Computed values

crystal; symmetry; case; method; remark; result
α-cristobalite SiO2(101) with 4.9 single silanols per nm²; -; "reaction O-Pd(acac)* + HCOOH → O-Pd(O2CH)* + Hacac (co-reactant's ligand exchange; following O-H* + Pd(acac)2 → O-Pd(acac)* + Hacac; the grafted Pd is bonded to one O and one OH of the surface), 1.63 nm² cell"; HSE06-D3(BJ)//r²SCAN+rVV10 with a ωB97M-V cluster correction; "r2SCAN+rVV10 missed its lab check on barriers; other bonds change too"; overall Ea (max. rise from any state to a later state, incl. desorption) 1.91 eV
monoclinic HfO2; P2_1/c, #14; W_Hf–Ba_Hf, charge -1, spin 1/2, about C1 symmetry, nucleus: O with 1 W at 2.11 Å and 3 Hf at 2.17 to 2.36 Å, 2.11 Å from the atom with the most spin; HSE; -; "oxygen-17 hyperfine interaction tensor eigenvalue closest to zero 5.56 MHz; ¹⁷O principal hyperfine coupling constant (middle by magnitude) 7.04 MHz; ¹⁷O HFC principal value Aii (greatest in magnitude) -14.7 MHz; core correction A1c to the ¹⁷O Fermi-contact hyperfine coupling 3.94 MHz"
Mn cluster with 2 atoms on Cu(100); -; lowest form found, unreacted with the surface; RPBE; the same calculation in r2SCAN+rVV10 missed its lab check; "Eb/n relative to isolated adatoms (positive = attractive) 0.19 eV; adatom detachment energy (one atom, final state an isolated adatom) 0.37 eV; mean adsorption energy per atom relative to free atoms (positive = exothermic) 2.34 eV"
hydroxylated α-Al2O3(0001) surface with 15.3 bridging OH groups per nm²; -; "surface O atom (bonded to 2 Al, and to Al of the adsorbate; accepting an H bond from O; level with the adsorbate-free surface's top heavy atom) beside the adsorbed product of the step O-H* + AlMe3 → O-AlMe2* + CH4, coverage 0.73 per nm²"; PBEsol ΔSCF on r²SCAN+rVV10 geometries; "its lab check passed, but had no case like this; the product may have lower forms"; O 1s BE shift from the substrate signal -0.11 eV
4H-SiC; -; H_i–Be_Si, 4H polytype, charge 0, spin 1/2, on the quasi-cubic site of Si, about C1 symmetry; HSE; -; "net spin magnetization summed over all Be sites 0.05 electrons; net spin magnetization summed over all C sites 0.91 electrons; net spin magnetization summed over all H sites 0.01 electrons; net spin magnetization summed over all Si sites 0.03 electrons"
bare Si(100) in the p(2×2) buckled-dimer reconstruction; -; "C atom (in C5H5; bonded to H and 2 C; C-C 1.36 to 1.47 Å; one of 2 alike) of the adsorbed product of the step MgCp2 → Mg(C5H5)* + C5H5*, coverage 0.85 per nm²"; r²SCAN ΔSCF on r²SCAN+rVV10 geometries; "not checked against measurements; the product may have lower forms"; initial-state contribution to the C 1s core-level shift relative to C bonded to H, 2 C and Mg in gaseous MgCp2 1.70 eV
TiN; Fm-3m, #225; (100) cleavage through a layer of substitutional Pt on Ti sites, 2.79 Pt per nm² or 1 per 4 primitive cells of the plane, neutral cell, cut between atomic planes 2.12 Å apart, with Ti and N outermost on both sides; r²SCAN; -; tensile stress across the cleavage plane when rigidly opened by 2.2 Å 3.20 GPa